Relaxed structures from a DFT study of these cases:
- a layer of atomic F on the Rh(111) surface; 5.3 F atoms/nm²
- subsurface interstitial F under the Rh(111) surface
- inward diffusion of F at the Rh(111) surface
- outward diffusion of F at the Rh(111) surface
- the transition state for diffusion of F into the Rh(111) surface

They can include metastable forms, forms that only their symmetry keeps from distorting, and reference structures, such as a clean host or a free molecule. Many lattices were held, and may come from another functional. Learned potentials proposed many of the starting structures, and made any amorphous part.

A slab (3 F and 54 Rh atoms), relaxed in rev-vdW-DF2 with the first 18 atoms held:
57
Lattice="8.0755 0 0 -4.0377 6.9936 0 0 0 24.5" pbc="T T F"
Rh 1.346 0.777 5.5
Rh 4.038 0.777 5.5
Rh 6.73 0.777 5.5
Rh 0 3.108 5.5
Rh 2.692 3.108 5.5
Rh 5.384 3.108 5.5
Rh -1.346 5.439 5.5
Rh 1.346 5.439 5.5
Rh 4.038 5.439 5.5
Rh 0 0 7.698
Rh 2.692 0 7.698
Rh 5.384 0 7.698
Rh -1.346 2.331 7.698
Rh 1.346 2.331 7.698
Rh 4.038 2.331 7.698
Rh -2.692 4.662 7.698
Rh 0 4.662 7.698
Rh 2.692 4.662 7.698
Rh 5.377 1.547 9.867
Rh 0.01 1.553 9.884
Rh 2.689 1.561 9.866
Rh -1.338 3.89 9.873
Rh 1.352 3.887 9.883
Rh 4.032 3.884 9.876
Rh -2.694 6.211 9.875
Rh 0.001 6.21 9.866
Rh 2.691 6.21 9.876
Rh 4.086 0.796 11.991
Rh 1.31 0.783 12.055
Rh 6.726 0.784 12.069
Rh 0.004 3.116 12.12
Rh 2.687 3.092 12.116
Rh 5.394 3.093 12.059
Rh -1.36 5.407 12.068
Rh 1.321 5.449 12.118
Rh 4.034 5.444 12.089
F 2.934 0.311 13.843
Rh 5.307 4.563 14.217
Rh 5.419 0.002 14.32
Rh 8.049 0.014 14.26
Rh -1.344 2.327 14.281
Rh 4.023 2.332 14.326
Rh 1.319 2.407 14.345
Rh -0.027 4.694 14.323
Rh 2.672 4.673 14.287
Rh -1.904 6.482 15.554
Rh 0.003 1.584 16.433
Rh 5.412 1.6 16.446
Rh -1.382 3.955 16.443
Rh 2.815 6.257 16.445
Rh 1.346 3.853 16.513
Rh 4.04 3.944 16.47
Rh 2.802 1.676 16.628
Rh 0.269 6.229 16.754
Rh -3.049 5.947 17.585
F 1.044 4.998 18.299
F 1.922 0.741 18.355
